First-principles data

When Sc₃Si₅ deposited on GaAs(110) is calculated with r2SCAN with HSE06 band edges (remark: this method failed a lab check: a barrier's change between two contacts on one III–V crystal; this method failed a lab check: a barrier's change between two nitrides or other such compounds on Si or Ge), the n-type barrier height is 0.396 eV and the p-type barrier height is 0.829 eV.

When Pmmn RuB2(110) on R-3c AlF3(11-20) is calculated with r2SCAN+rVV10 with HSE06 band edges (remark: this method failed a lab check: a barrier's change between two metals on one substrate), the n-type barrier height is 3.69 eV and the p-type barrier height is 7.05 eV.

When L10 NbIr(100) on a trigonal La₂O₃(011̄1) substrate is calculated with r2SCAN+rVV10 with HSE06 band edges (remark: this method failed a lab check: a barrier's change between two metals on one substrate), the n-type barrier height is 1.25 eV and the p-type barrier height is 4.03 eV.

We ran r2SCAN+rVV10 with HSE06 band edges on β-Mo₂N(001) on a tetragonal FeGa₃(001) substrate (remark: this method failed a lab check: a barrier's change between two metals on one substrate) and found that its n-type barrier height is 0.180 eV and its p-type barrier height is 0.741 eV.

When the Pt(111)/LaInO₃(100) interface is calculated with r2SCAN+rVV10 with HSE06 band edges, the n-type barrier height is 2.36 eV.

When tetragonal Sr₂Nb₅O₉(001) on an orthorhombic Si₂N₂O(010) substrate is calculated with r2SCAN+rVV10 with HSE06 band edges (remark: this method failed a lab check: a barrier's change between two metals on one substrate), the n-type barrier height is 2.56 eV and the p-type barrier height is 4.09 eV.

When bcc Ta(110) on a monoclinic MgWO₄(010) substrate is calculated with r2SCAN+rVV10 with HSE06 band edges (remark: this method failed a lab check: a barrier's change between two metals on one substrate), the n-type barrier height is 0.474 eV and the p-type barrier height is 4.34 eV.

We ran r2SCAN+rVV10 with HSE06 band edges on single-layer MoSe₂ supported on Nb(110) (remark: this method failed a lab check: a barrier's change between two contacts, against spectra) and found that its n-type barrier height is 0.760 eV and its p-type barrier height is 1.04 eV.

We ran r2SCAN+rVV10 with HSE06 band edges on hexagonal Pd₂Ge(101̄0) on a cubic BP(110) substrate (remark: this method failed a lab check: a barrier's change between two metals on one substrate) and found that its n-type barrier height is 1.24 eV and its p-type barrier height is 0.709 eV.

When the Au(111)/polar orthorhombic hafnia-type HfO₂(110) interface is calculated with r2SCAN+rVV10 with HSE06 band edges, the n-type barrier height is 3.58 eV. Experiment gives Au on HfO2 a Schottky barrier for electrons of 3.7 eV (film, internal photoemission).

When I4/mcm Pt3Ge(112) on I-42d ZnGeAs2(110) is calculated with r2SCAN+rVV10 with HSE06 band edges (remark: this method failed a lab check: a barrier's change between two metals on one substrate), the n-type barrier height is 0.596 eV and the p-type barrier height is 0.425 eV.

When Fm-3m Co2MnSi(110) on C2/c Ba2ZnO3(001) is calculated with r2SCAN+rVV10 with HSE06 band edges (remark: this method failed a lab check: a barrier's change between two metals on one substrate), the n-type barrier height is 1.41 eV and the p-type barrier height is 3.05 eV.